DFT (r2SCAN) gives the YSiO (112̄0) surface (space group R3̄m, no. 166) (7.5 Å thick layer) an electron affinity (EA) of 3.53 eV.